tantalum trialuminide (I4/mmm), D0₂₂ lattice strained normal to the (100) plane, in-plane lattice parameters held fixed by DFT-r2SCAN (remark: past the first instability in r2SCAN) => lowest phonon frequency at 18% tensile strain (small-supercell wavevectors, translational modes excluded, negative if imaginary) -1.50 THz, lowest phonon frequency at 21% tensile strain (small-supercell wavevectors, translational modes excluded, negative if imaginary) -2.10 THz
hafnium disilicide (Cmcm), C49-type, c < a < b, shear on the (100) plane in the [001] direction, all other stresses relaxed by DFT-r2SCAN => lowest phonon frequency on a small supercell's q-grid at shear strain γ = 7% (zone-center acoustic modes omitted, negative for an unstable mode) 2.89 THz, lowest phonon frequency on a small supercell's q-grid at shear strain γ = 10.5% (zone-center acoustic modes omitted, negative for an unstable mode) 2.56 THz
aluminium antimonide (F4̄3m), under [100] uniaxial tensile stress by DFT-r2SCAN => lowest phonon frequency at 27.5% tensile strain (small-supercell wavevectors, translational modes excluded, negative if imaginary) 1.45 THz